First-principles data

formula	symmetry	system	functional	remark	valence band maximum below the vacuum level [eV]
trigonal RbMgCrBr₆ (112̄0) surface	P312	t_film = 10.0 Å	DFT-HSE06	-	7.37
rhombohedral GaAl₂B₂As₅ (112̄0) surface	R3m	t_film = 7.5 Å	rMS-RPBEl	-	5.13
cubic CsInBr₃ (110) surface	Fm3̄m	t_film = 12.1 Å	DFT-HSE06	-	5.78
trigonal AlBNP (112̄0) surface	P3m1	t_film = 9.5 Å	WC	-	5.06
Mo2SSeTe2	-	neutral Se vacancy in a sheet, 36-atom cell	DFT (LDA)	doubtful	5.26
monoclinic ordered GaP₀.₈Sb₀.₂ (010) surface	Cm	t_film = 5.9 Å	DFT-PBEsol	-	5.19
Hg3Zn2SeTe4	Imm2	(010) surface, 6.6 Å film	DFT-r2SCAN	-	5.12
trigonal Li₂PtBr₆	P3̄1m	2D sheet, thickness of 3 layers	HSE12s	-	8.01